Relaxed structures from a DFT study of a neutral B atom on Al's site in H-covered AlN(0001)

They can include metastable forms and reference structures, such as a clean host or a free molecule. Learned potentials proposed many of the starting structures, and made any amorphous part.

A slab (Al59B4F9H18N60), relaxed in r2SCAN+rVV10 with the first 45 atoms held:
150
Lattice="10.7519 0 0 -5.3759 9.3114 0 0 0 27.5" pbc="T T F"
F 0.502 0.077 6
F 2.504 1.078 6
F 7.746 1.948 6
F 5.878 3.181 6
F 7.88 4.182 6
F 2.37 5.052 6
F 0.502 6.285 6
F 2.504 7.286 6
F -3.006 8.156 6
B 1.792 0 6.457
B 7.168 3.104 6.457
B 1.792 6.208 6.457
H 7.168 0 6.987
H -0.896 1.552 6.987
H 4.48 1.552 6.987
H 1.792 3.104 6.987
H -0.896 4.656 6.987
H 4.48 4.656 6.987
H -3.584 6.208 6.987
H -0.896 7.76 6.987
H 4.48 7.76 6.987
N 1.792 0 7.997
N 7.168 0 7.997
N -0.896 1.552 7.997
N 4.48 1.552 7.997
N 1.792 3.104 7.997
N 7.168 3.104 7.997
N -0.896 4.656 7.997
N 4.48 4.656 7.997
N -3.584 6.208 7.997
N 1.792 6.208 7.997
N -0.896 7.76 7.997
N 4.48 7.76 7.997
Al 3.584 0 8.585
Al 8.96 0 8.585
Al 0.896 1.552 8.585
Al 6.272 1.552 8.585
Al -1.792 3.104 8.585
Al 3.584 3.104 8.585
Al 0.896 4.656 8.585
Al 6.272 4.656 8.585
Al -1.792 6.208 8.585
Al 3.584 6.208 8.585
Al -4.48 7.76 8.585
Al 0.896 7.76 8.585
N 8.961 0 10.466
N 6.271 1.545 10.47
N 0.889 1.555 10.47
N -1.783 3.104 10.471
N 3.585 3.104 10.464
N 0.89 4.652 10.47
N 6.27 4.662 10.47
N -1.791 6.207 10.466
N 3.591 6.21 10.468
N 0.891 7.766 10.473
N 6.267 7.752 10.472
N -1.785 9.309 10.468
Al 7.167 -0.001 11.094
Al 4.483 1.545 11.087
Al -0.898 1.555 11.099
Al 1.786 3.104 11.082
Al 7.171 3.104 11.077
Al -0.897 4.653 11.099
Al 4.483 4.663 11.087
Al -3.584 6.208 11.094
Al 1.793 6.209 11.076
Al -0.896 7.761 11.097
Al 4.48 7.758 11.097
Al -3.583 9.31 11.076
N 1.795 -0.001 12.966
N 7.171 0 12.972
N 4.482 1.544 12.962
N 9.851 1.553 12.981
N 1.787 3.104 12.952
N 7.173 3.104 12.966
N -0.901 4.654 12.981
N 4.482 4.664 12.962
N -3.581 6.208 12.972
N 1.795 6.208 12.966
N -0.899 7.76 12.979
N 4.477 7.759 12.979
Al 3.582 3.104 13.54
Al 3.583 0 13.597
Al 8.958 -0.001 13.598
Al 0.899 1.554 13.578
Al 6.274 1.552 13.581
Al 8.957 3.104 13.608
Al 0.899 4.654 13.578
Al 6.274 4.655 13.581
Al -1.794 6.208 13.598
Al 3.583 6.207 13.597
Al -4.479 7.758 13.586
Al 0.897 7.761 13.586
N 3.582 3.104 15.387
N 3.583 0.006 15.499
N 0.903 1.557 15.454
N 6.269 1.556 15.458
N -1.793 3.104 15.513
N 0.903 4.65 15.454
N 6.269 4.652 15.458
N -1.792 6.209 15.477
N 3.583 6.202 15.499
N 0.894 7.764 15.463
N 6.27 7.755 15.463
N 3.584 9.31 15.477
Al 4.476 1.604 16.049
Al 4.476 4.604 16.049
Al 7.161 0.007 16.117
Al -0.871 1.531 16.086
Al 1.829 3.104 16.08
Al 7.14 3.104 16.091
Al -0.871 4.677 16.086
Al 1.763 6.209 16.076
Al 7.161 6.2 16.117
Al -0.886 7.749 16.091
Al 4.49 7.77 16.091
Al -3.612 9.31 16.076
N 4.384 1.715 17.935
N 1.989 3.104 17.934
N 4.384 4.493 17.936
N 7.141 0.033 17.973
N -0.845 1.553 17.979
N 7.164 3.104 17.991
N -0.845 4.654 17.979
N 1.776 6.214 17.963
N 7.141 6.174 17.973
N 4.47 7.722 17.987
N -0.906 7.797 17.987
N -3.6 9.305 17.963
Al 3.575 0.076 18.245
Al 3.575 6.132 18.245
Al -1.775 3.104 18.262
B 3.543 3.103 18.445
Al 8.938 0.003 18.671
Al 0.99 1.597 18.665
Al 6.207 1.577 18.667
Al 0.99 4.61 18.665
Al 6.207 4.631 18.667
Al -1.813 6.204 18.671
Al 6.28 7.732 18.681
Al 0.904 7.787 18.681
H 3.578 3.104 19.65
H 8.953 0.034 20.249
H 6.115 1.525 20.243
H 0.995 1.619 20.242
H 0.995 4.588 20.242
H 6.116 4.683 20.243
H -1.798 6.173 20.249
H 0.919 7.736 20.258
H -4.457 7.783 20.258

A slab (Al59B4F9H18N60), relaxed in r2SCAN+rVV10 with the first 45 atoms held:
150
Lattice="10.7519 0 0 -5.3759 9.3114 0 0 0 27.5" pbc="T T F"
F 0.502 0.077 6
F 2.504 1.078 6
F 7.746 1.948 6
F 5.878 3.181 6
F 7.88 4.182 6
F 2.37 5.052 6
F 0.502 6.285 6
F 2.504 7.286 6
F -3.006 8.156 6
B 1.792 0 6.457
B 7.168 3.104 6.457
B 1.792 6.208 6.457
H 7.168 0 6.987
H -0.896 1.552 6.987
H 4.48 1.552 6.987
H 1.792 3.104 6.987
H -0.896 4.656 6.987
H 4.48 4.656 6.987
H -3.584 6.208 6.987
H -0.896 7.76 6.987
H 4.48 7.76 6.987
N 1.792 0 7.997
N 7.168 0 7.997
N -0.896 1.552 7.997
N 4.48 1.552 7.997
N 1.792 3.104 7.997
N 7.168 3.104 7.997
N -0.896 4.656 7.997
N 4.48 4.656 7.997
N -3.584 6.208 7.997
N 1.792 6.208 7.997
N -0.896 7.76 7.997
N 4.48 7.76 7.997
Al 3.584 0 8.585
Al 8.96 0 8.585
Al 0.896 1.552 8.585
Al 6.272 1.552 8.585
Al -1.792 3.104 8.585
Al 3.584 3.104 8.585
Al 0.896 4.656 8.585
Al 6.272 4.656 8.585
Al -1.792 6.208 8.585
Al 3.584 6.208 8.585
Al -4.48 7.76 8.585
Al 0.896 7.76 8.585
N 3.592 0 10.468
N 8.962 0 10.468
N 6.272 1.546 10.469
N 0.889 1.561 10.469
N -1.784 3.104 10.472
N 3.583 3.107 10.463
N 0.891 4.651 10.475
N 6.267 4.66 10.475
N -1.793 6.204 10.463
N 3.592 6.208 10.472
N 0.896 7.765 10.469
N 6.266 7.75 10.469
Al 1.787 0 11.063
Al 7.167 0 11.093
Al -0.897 1.556 11.099
Al 4.483 1.555 11.082
Al 1.79 3.104 11.093
Al 7.171 3.104 11.08
Al -0.897 4.652 11.099
Al 4.479 4.66 11.099
Al 1.795 6.208 11.08
Al 7.166 6.207 11.093
Al -0.893 7.757 11.082
Al 4.48 7.755 11.099
N 1.785 0 12.943
N 7.168 0 12.971
N -0.899 1.556 12.982
N 4.483 1.559 12.953
N 1.794 3.103 12.971
N 7.173 3.103 12.972
N -0.9 4.653 12.983
N 4.476 4.659 12.983
N -3.582 6.208 12.971
N 1.797 6.208 12.972
N -0.893 7.752 12.953
N 4.478 7.756 12.983
Al 3.582 0 13.534
Al 8.957 0 13.59
Al 0.901 1.548 13.583
Al 6.269 1.551 13.583
Al 3.584 3.099 13.588
Al 8.958 3.104 13.612
Al 0.898 4.655 13.585
Al 6.274 4.656 13.585
Al -1.792 6.212 13.588
Al 3.582 6.208 13.612
Al -4.475 7.763 13.583
Al 0.893 7.76 13.583
N 3.583 0 15.387
N 8.96 0 15.464
N 0.909 1.542 15.463
N 6.259 1.546 15.463
N -1.792 3.104 15.521
N 3.586 3.089 15.466
N 0.896 4.656 15.461
N 6.272 4.655 15.461
N -1.79 6.223 15.466
N 3.584 6.208 15.521
N -4.467 7.769 15.463
N 0.883 7.765 15.463
Al 1.826 0 16.059
Al 7.168 0 16.109
Al -0.869 1.523 16.085
Al 4.463 1.522 16.058
Al 1.792 3.104 16.109
Al 7.13 3.095 16.086
Al 4.492 4.619 16.085
Al -0.884 4.693 16.085
Al -3.584 6.207 16.109
Al 1.754 6.216 16.086
Al -0.913 7.789 16.058
Al 4.507 7.788 16.085
N 2.056 0 17.954
N 7.18 0 17.961
N 4.348 1.323 17.953
N -0.847 1.538 17.976
N 1.785 3.115 17.961
N 7.131 3.069 17.977
N 4.468 4.607 17.976
N -0.908 4.705 17.977
N 1.755 6.243 17.977
N 7.161 6.197 17.961
N 4.529 7.774 17.976
N -1.028 7.988 17.953
B 3.584 0 18.063
Al -1.792 3.104 18.242
Al 3.584 6.208 18.242
Al 8.956 0 18.682
Al 0.992 1.544 18.664
Al 6.216 1.473 18.664
Al 3.543 3.016 18.663
Al 0.898 4.652 18.683
Al 6.274 4.659 18.683
Al -1.833 6.295 18.663
Al -4.384 7.768 18.664
Al 0.84 7.839 18.664
H 0.942 1.465 20.234
H 6.173 1.555 20.234
H 3.637 3.02 20.233
H -1.739 6.291 20.233
H -4.434 7.847 20.234
H 0.797 7.756 20.234
H 8.926 0 20.259
H 0.913 4.626 20.26
H 6.289 4.685 20.26

A slab (Al59B4F9H18N60), relaxed in r2SCAN+rVV10 with the first 45 atoms held:
150
Lattice="10.7519 0 0 -5.3759 9.3114 0 0 0 27.5" pbc="T T F"
F 0.502 0.077 6
F 2.504 1.078 6
F 7.746 1.948 6
F 5.878 3.181 6
F 7.88 4.182 6
F 2.37 5.052 6
F 0.502 6.285 6
F 2.504 7.286 6
F -3.006 8.156 6
B 1.792 0 6.457
B 7.168 3.104 6.457
B 1.792 6.208 6.457
H 7.168 0 6.987
H -0.896 1.552 6.987
H 4.48 1.552 6.987
H 1.792 3.104 6.987
H -0.896 4.656 6.987
H 4.48 4.656 6.987
H -3.584 6.208 6.987
H -0.896 7.76 6.987
H 4.48 7.76 6.987
N 1.792 0 7.997
N 7.168 0 7.997
N -0.896 1.552 7.997
N 4.48 1.552 7.997
N 1.792 3.104 7.997
N 7.168 3.104 7.997
N -0.896 4.656 7.997
N 4.48 4.656 7.997
N -3.584 6.208 7.997
N 1.792 6.208 7.997
N -0.896 7.76 7.997
N 4.48 7.76 7.997
Al 3.584 0 8.585
Al 8.96 0 8.585
Al 0.896 1.552 8.585
Al 6.272 1.552 8.585
Al -1.792 3.104 8.585
Al 3.584 3.104 8.585
Al 0.896 4.656 8.585
Al 6.272 4.656 8.585
Al -1.792 6.208 8.585
Al 3.584 6.208 8.585
Al -4.48 7.76 8.585
Al 0.896 7.76 8.585
N 8.959 -0.001 10.466
N 6.269 1.547 10.465
N 0.894 1.558 10.475
N -1.787 3.105 10.471
N 3.585 3.105 10.459
N 0.892 4.648 10.473
N 6.267 4.66 10.474
N -1.79 6.209 10.467
N 3.594 6.206 10.471
N 0.891 7.767 10.475
N 6.269 7.755 10.473
N -1.785 9.309 10.462
Al 1.8 0 11.08
Al 7.163 0.006 11.094
Al 4.479 1.547 11.077
Al -0.897 1.556 11.091
Al 1.797 3.103 11.094
Al 7.166 3.1 11.081
Al -0.896 4.652 11.095
Al 4.479 4.654 11.1
Al 1.795 6.207 11.071
Al 7.166 6.207 11.09
Al -0.899 7.768 11.099
Al 4.48 7.756 11.095
N 4.474 1.544 12.936
N 1.81 0.003 12.973
N 7.159 0.014 12.973
N 9.851 1.557 12.968
N 1.811 3.102 12.973
N 7.161 3.095 12.975
N 4.475 4.644 12.985
N -0.898 4.653 12.977
N -3.583 6.207 12.964
N 1.8 6.207 12.957
N -0.903 7.775 12.983
N 4.477 7.757 12.977
Al 3.601 0.032 13.626
Al 8.95 0.004 13.576
Al 0.896 1.554 13.565
Al 6.23 1.554 13.596
Al 3.606 3.066 13.601
Al 8.949 3.102 13.597
Al 0.906 4.651 13.571
Al 6.275 4.657 13.582
Al -1.793 6.214 13.579
Al 3.586 6.199 13.597
Al -4.472 7.763 13.574
Al 0.901 7.759 13.565
N 8.927 0.01 15.445
N 0.881 1.559 15.431
N 0.922 4.633 15.442
N 0.911 7.749 15.431
N -4.461 7.781 15.447
N 6.076 1.561 15.488
N 3.691 2.938 15.49
N 8.925 3.1 15.498
N 6.281 4.669 15.454
N -1.782 6.233 15.451
N 3.598 6.175 15.498
N 3.667 0.145 15.551
Al -0.854 7.769 16.049
Al 1.779 0.04 16.05
Al 7.115 0.013 16.081
Al 9.858 1.531 16.063
B 4.515 1.613 16.058
Al 1.83 3.064 16.081
Al 7.088 3.094 16.076
Al 4.512 4.581 16.075
Al -0.875 4.681 16.062
Al -3.577 6.22 16.106
Al 1.774 6.199 16.063
Al 4.493 7.789 16.061
N 4.518 1.616 17.626
N 1.798 0.028 17.935
N 7.17 0.005 17.923
N -0.886 1.553 17.945
N 1.796 3.108 17.923
N -0.882 4.678 17.95
N 1.789 6.216 17.945
N -0.873 7.779 17.935
N 4.494 7.782 17.949
Al 3.621 0.063 18.036
N 7.158 3.111 17.966
N 4.492 4.65 17.964
N -3.576 6.221 17.957
Al -1.787 3.115 18.223
Al 3.591 6.217 18.223
Al 6.233 1.533 18.538
Al 3.587 3.061 18.536
Al 8.936 0.016 18.644
Al 0.923 4.642 18.645
Al 0.914 1.582 18.658
Al 6.29 4.687 18.676
Al -1.796 6.239 18.653
Al -4.45 7.771 18.655
Al 0.914 7.79 18.659
H 5.943 1.432 20.086
H 3.645 2.759 20.085
H 8.914 0.043 20.222
H 0.849 1.581 20.232
H 0.953 4.634 20.223
H -1.761 6.216 20.23
H 0.943 7.734 20.233
H -4.484 7.792 20.231
H 6.28 4.667 20.254

A slab (Al59B4F9H18N60), relaxed in r2SCAN+rVV10 with the first 45 atoms held:
150
Lattice="10.7519 0 0 -5.3759 9.3114 0 0 0 27.5" pbc="T T F"
F 0.502 0.077 6
F 2.504 1.078 6
F 7.746 1.948 6
F 5.878 3.181 6
F 7.88 4.182 6
F 2.37 5.052 6
F 0.502 6.285 6
F 2.504 7.286 6
F -3.006 8.156 6
B 1.792 0 6.457
B 7.168 3.104 6.457
B 1.792 6.208 6.457
H 7.168 0 6.987
H -0.896 1.552 6.987
H 4.48 1.552 6.987
H 1.792 3.104 6.987
H -0.896 4.656 6.987
H 4.48 4.656 6.987
H -3.584 6.208 6.987
H -0.896 7.76 6.987
H 4.48 7.76 6.987
N 1.792 0 7.997
N 7.168 0 7.997
N -0.896 1.552 7.997
N 4.48 1.552 7.997
N 1.792 3.104 7.997
N 7.168 3.104 7.997
N -0.896 4.656 7.997
N 4.48 4.656 7.997
N -3.584 6.208 7.997
N 1.792 6.208 7.997
N -0.896 7.76 7.997
N 4.48 7.76 7.997
Al 3.584 0 8.585
Al 8.96 0 8.585
Al 0.896 1.552 8.585
Al 6.272 1.552 8.585
Al -1.792 3.104 8.585
Al 3.584 3.104 8.585
Al 0.896 4.656 8.585
Al 6.272 4.656 8.585
Al -1.792 6.208 8.585
Al 3.584 6.208 8.585
Al -4.48 7.76 8.585
Al 0.896 7.76 8.585
N 3.591 0.002 10.473
N 8.961 0.002 10.467
N 6.266 1.545 10.473
N 0.89 1.556 10.464
N -1.782 3.104 10.473
N 3.587 3.104 10.458
N 0.891 4.651 10.464
N 6.265 4.662 10.473
N -1.791 6.206 10.467
N 3.591 6.206 10.473
N 0.893 7.764 10.473
N 6.269 7.755 10.473
Al 1.791 0.005 11.08
Al 7.166 0 11.092
Al -0.89 1.556 11.099
Al 4.477 1.554 11.099
Al 1.79 3.104 11.069
Al 7.17 3.104 11.073
Al -0.89 4.652 11.099
Al 4.476 4.654 11.099
Al 1.791 6.202 11.08
Al 7.166 6.207 11.092
Al -0.896 7.763 11.092
Al 4.48 7.756 11.092
N 1.793 3.104 12.923
N 1.792 0.014 12.973
N 7.169 0 12.97
N -0.884 1.557 12.983
N 4.467 1.561 12.983
N 7.17 3.104 12.959
N 4.467 4.647 12.983
N -0.884 4.65 12.983
N -3.583 6.208 12.97
N 1.792 6.194 12.973
N -0.898 7.76 12.969
N 4.478 7.758 12.969
Al 8.964 0.005 13.58
Al 0.92 1.59 13.596
Al 6.267 1.555 13.575
Al 3.538 3.104 13.601
Al 8.955 3.104 13.591
Al 0.92 4.618 13.597
Al 6.267 4.653 13.575
Al -1.788 6.203 13.58
Al 3.583 6.21 13.591
Al -4.477 7.767 13.575
Al 0.899 7.752 13.575
Al -1.793 9.309 13.591
N 6.241 1.559 15.449
N 6.241 4.649 15.449
N 0.907 7.728 15.449
N -4.469 7.791 15.449
N 8.982 0.024 15.452
N 0.991 1.715 15.488
N 3.396 3.104 15.491
N 8.944 3.104 15.485
N 0.99 4.493 15.488
N -1.771 6.183 15.452
N 3.591 6.221 15.485
N -1.785 9.298 15.485
Al 7.168 0 16.092
Al 1.782 0.054 16.052
Al -0.844 1.571 16.052
Al 4.439 1.587 16.051
B 1.793 3.103 16.089
Al 7.127 3.104 16.071
Al -0.844 4.637 16.051
Al 4.439 4.62 16.051
Al -3.584 6.208 16.092
Al 1.782 6.154 16.052
Al -0.875 7.724 16.07
Al 4.501 7.795 16.071
N 1.792 3.103 17.641
N 1.786 0.004 17.933
N 7.168 0 17.945
N -0.889 1.549 17.932
N 4.48 1.559 17.932
N 4.48 4.649 17.932
N -0.889 4.658 17.932
N -3.584 6.208 17.945
N 1.786 6.203 17.933
N 7.155 3.104 17.964
N -0.889 7.748 17.963
N 4.487 7.771 17.963
Al 3.584 -0.001 18.235
Al -1.792 3.104 18.234
Al 3.584 6.208 18.234
Al 0.929 1.609 18.53
Al 3.518 3.104 18.529
Al 0.929 4.598 18.53
Al 8.945 0.013 18.65
Al -1.807 6.195 18.649
Al 6.269 1.532 18.651
Al 6.269 4.676 18.65
Al -4.461 7.752 18.651
Al 0.915 7.766 18.65
H 1.007 1.744 20.098
H 3.362 3.104 20.097
H 1.008 4.463 20.097
H 8.968 0.054 20.228
H 6.222 1.531 20.229
H 6.221 4.676 20.229
H -1.784 6.154 20.228
H 0.939 7.726 20.229
H -4.437 7.793 20.229

A slab (Al59B4F9H18N60), relaxed in r2SCAN+rVV10 with the first 45 atoms held:
150
Lattice="10.7519 0 0 -5.3759 9.3114 0 0 0 27.5" pbc="T T F"
F 0.502 0.077 6
F 2.504 1.078 6
F 7.746 1.948 6
F 5.878 3.181 6
F 7.88 4.182 6
F 2.37 5.052 6
F 0.502 6.285 6
F 2.504 7.286 6
F -3.006 8.156 6
B 1.792 0 6.457
B 7.168 3.104 6.457
B 1.792 6.208 6.457
H 7.168 0 6.987
H -0.896 1.552 6.987
H 4.48 1.552 6.987
H 1.792 3.104 6.987
H -0.896 4.656 6.987
H 4.48 4.656 6.987
H -3.584 6.208 6.987
H -0.896 7.76 6.987
H 4.48 7.76 6.987
N 1.792 0 7.997
N 7.168 0 7.997
N -0.896 1.552 7.997
N 4.48 1.552 7.997
N 1.792 3.104 7.997
N 7.168 3.104 7.997
N -0.896 4.656 7.997
N 4.48 4.656 7.997
N -3.584 6.208 7.997
N 1.792 6.208 7.997
N -0.896 7.76 7.997
N 4.48 7.76 7.997
Al 3.584 0 8.585
Al 8.96 0 8.585
Al 0.896 1.552 8.585
Al 6.272 1.552 8.585
Al -1.792 3.104 8.585
Al 3.584 3.104 8.585
Al 0.896 4.656 8.585
Al 6.272 4.656 8.585
Al -1.792 6.208 8.585
Al 3.584 6.208 8.585
Al -4.48 7.76 8.585
Al 0.896 7.76 8.585
N 3.585 3.104 10.437
N 3.596 0.016 10.476
N 8.961 0 10.465
N 0.903 1.569 10.479
N 6.252 1.55 10.478
N -1.783 3.104 10.464
N 0.904 4.638 10.479
N 6.252 4.657 10.478
N -1.791 6.208 10.465
N 3.596 6.192 10.476
N 0.891 7.766 10.466
N 6.267 7.753 10.466
Al 1.794 -0.001 11.067
Al 7.159 0.007 11.083
Al -0.887 1.558 11.087
Al 4.458 1.587 11.12
Al 1.836 3.104 11.116
Al 7.17 3.104 11.067
Al -0.887 4.65 11.087
Al 4.457 4.621 11.12
Al 1.794 6.208 11.067
Al 7.159 6.2 11.083
Al 4.478 7.746 11.087
Al -0.899 7.773 11.087
N 7.185 3.104 12.946
N 1.789 6.219 12.947
N -3.586 9.3 12.947
N 7.147 0.026 12.954
N -0.865 1.562 12.962
N 4.38 1.719 13.024
N 1.993 3.104 13.015
N 4.378 4.488 13.024
N -0.865 4.647 12.962
N 7.147 6.181 12.954
N 4.466 7.724 12.963
N -0.91 7.795 12.963
Al 8.957 0 13.561
Al 3.564 0.051 13.582
Al 0.952 1.564 13.56
Al 6.239 1.593 13.561
Al -1.782 3.104 13.583
B 3.578 3.106 13.596
Al 0.952 4.644 13.56
Al 6.239 4.614 13.561
Al -1.795 6.208 13.561
Al 3.564 6.157 13.582
Al 6.268 7.747 13.561
Al 0.892 7.772 13.561
N 3.578 3.104 15.207
N 8.958 0.001 15.429
N 0.899 1.547 15.421
N 6.275 1.558 15.425
N 6.275 4.65 15.425
N 0.898 4.661 15.421
N -1.794 6.208 15.429
N 0.893 7.766 15.429
N 6.269 7.754 15.429
N 3.575 0 15.472
N -1.79 3.104 15.478
N 3.576 6.208 15.472
Al -0.878 1.528 16.043
Al 4.48 1.594 15.972
Al 1.809 3.104 16.006
Al 4.48 4.614 15.974
Al -0.878 4.68 16.043
Al 1.757 6.213 16.045
Al -0.884 7.738 16.045
Al 4.491 7.782 16.045
Al -3.618 9.307 16.045
Al 7.165 0.005 16.075
Al 7.143 3.104 16.053
Al 7.165 6.204 16.075
N 7.168 0.003 17.926
N -0.885 1.542 17.93
N 4.478 1.583 17.867
N 1.813 3.104 17.863
N 7.163 3.104 17.944
N 4.479 4.625 17.867
N -0.885 4.666 17.931
N 1.781 6.21 17.928
N 7.167 6.206 17.925
N -0.891 7.757 17.937
N 4.485 7.763 17.936
N -3.595 9.31 17.929
Al 3.588 0.017 18.178
Al -1.783 3.104 18.217
Al 3.588 6.192 18.179
Al 8.941 0.001 18.639
Al 6.266 1.535 18.613
Al 0.92 1.581 18.609
Al 3.565 3.104 18.602
Al 0.92 4.628 18.609
Al 6.266 4.674 18.613
Al -1.812 6.208 18.639
Al -4.467 7.741 18.641
Al 0.91 7.779 18.641
H 8.952 0.026 20.216
H 6.184 1.523 20.189
H 0.931 1.605 20.186
H 3.578 3.105 20.179
H 0.934 4.605 20.187
H 6.184 4.689 20.189
H -1.802 6.188 20.216
H -4.463 7.77 20.217
H 0.911 7.753 20.217

A slab (Al59B4F9H18N60), relaxed in r2SCAN+rVV10 with the first 45 atoms held:
150
Lattice="10.7519 0 0 -5.3759 9.3114 0 0 0 27.5" pbc="T T F"
F 0.502 0.077 6
F 2.504 1.078 6
F 7.746 1.948 6
F 5.878 3.181 6
F 7.88 4.182 6
F 2.37 5.052 6
F 0.502 6.285 6
F 2.504 7.286 6
F -3.006 8.156 6
B 1.792 0 6.457
B 7.168 3.104 6.457
B 1.792 6.208 6.457
H 7.168 0 6.987
H -0.896 1.552 6.987
H 4.48 1.552 6.987
H 1.792 3.104 6.987
H -0.896 4.656 6.987
H 4.48 4.656 6.987
H -3.584 6.208 6.987
H -0.896 7.76 6.987
H 4.48 7.76 6.987
N 1.792 0 7.997
N 7.168 0 7.997
N -0.896 1.552 7.997
N 4.48 1.552 7.997
N 1.792 3.104 7.997
N 7.168 3.104 7.997
N -0.896 4.656 7.997
N 4.48 4.656 7.997
N -3.584 6.208 7.997
N 1.792 6.208 7.997
N -0.896 7.76 7.997
N 4.48 7.76 7.997
Al 3.584 0 8.585
Al 8.96 0 8.585
Al 0.896 1.552 8.585
Al 6.272 1.552 8.585
Al -1.792 3.104 8.585
Al 3.584 3.104 8.585
Al 0.896 4.656 8.585
Al 6.272 4.656 8.585
Al -1.792 6.208 8.585
Al 3.584 6.208 8.585
Al -4.48 7.76 8.585
Al 0.896 7.76 8.585
N 3.592 0 10.441
N 8.962 0 10.46
N 0.902 1.547 10.479
N 6.253 1.542 10.478
N -1.784 3.104 10.471
N 3.589 3.09 10.472
N 0.891 4.65 10.467
N 6.267 4.661 10.467
N -1.787 6.222 10.472
N 3.592 6.208 10.471
N -4.473 7.764 10.479
N 0.877 7.769 10.478
Al 1.837 0 11.099
Al 7.167 0 11.083
Al 4.459 1.512 11.117
Al -0.887 1.553 11.088
Al 1.79 3.104 11.083
Al 7.163 3.097 11.069
Al 4.477 4.65 11.088
Al -0.898 4.662 11.088
Al 1.787 6.214 11.069
Al 7.166 6.207 11.083
Al -0.917 7.8 11.117
Al 4.489 7.759 11.088
N 1.992 0 13.011
N 7.183 0 12.95
N 4.38 1.38 13.02
N -0.864 1.548 12.965
N 1.787 3.115 12.95
N 7.15 3.077 12.954
N 4.466 4.625 12.965
N -0.91 4.686 12.965
N 1.774 6.234 12.954
N 7.163 6.196 12.95
N 4.512 7.763 12.965
N -0.996 7.932 13.02
B 3.583 0 13.589
Al 8.971 0 13.568
Al 0.954 1.541 13.562
Al 6.238 1.509 13.562
Al 3.565 3.05 13.567
Al 8.959 3.104 13.58
Al 6.268 4.645 13.562
Al 0.892 4.667 13.563
Al 3.583 6.208 13.58
Al -1.811 6.261 13.567
Al -4.422 7.77 13.562
Al 0.862 7.802 13.562
N 3.584 0 15.225
N 8.965 0 15.436
N 6.274 1.545 15.427
N 0.903 1.557 15.427
N 3.577 3.101 15.43
N 0.895 4.66 15.432
N 6.271 4.651 15.433
N -1.799 6.21 15.43
N -4.473 7.755 15.427
N 0.898 7.767 15.427
N -1.792 3.104 15.48
N 3.584 6.208 15.479
Al 1.802 0 15.976
Al -0.873 1.527 16.046
Al 4.476 1.543 15.975
Al 7.136 3.097 16.047
Al 4.491 4.624 16.046
Al -0.884 4.687 16.046
Al 1.76 6.214 16.047
Al -0.9 7.768 15.975
Al 4.503 7.784 16.046
Al 7.174 0 16.075
Al 1.79 3.108 16.075
Al 7.166 6.203 16.075
N 1.807 0 17.876
N 7.175 0 17.924
N -0.885 1.543 17.938
N 4.474 1.539 17.875
N 1.789 3.11 17.924
N 7.155 3.099 17.938
N 4.484 4.642 17.937
N -0.892 4.669 17.937
N 1.779 6.212 17.938
N 7.165 6.202 17.924
N -0.902 7.772 17.875
N 4.491 7.769 17.937
Al -1.791 3.104 18.209
Al 3.585 6.207 18.21
Al 3.585 0 18.256
Al 8.942 0 18.641
Al 6.268 1.526 18.611
Al 0.921 1.561 18.611
Al 3.565 3.087 18.61
Al 0.906 4.64 18.642
Al 6.282 4.672 18.642
Al -1.811 6.224 18.61
Al -4.455 7.75 18.611
Al 0.892 7.785 18.611
H 8.941 0.001 20.22
H 0.95 1.497 20.188
H 6.198 1.533 20.188
H 3.605 3.029 20.187
H 0.905 4.639 20.221
H 6.282 4.672 20.221
H -1.771 6.281 20.187
H -4.425 7.814 20.188
H 0.822 7.779 20.188
